Computed values

1. sodium zinc arsenide (NaZnAs) [P4/nmm]: DFT (LDA) volume per atom 19.0 Å³/atom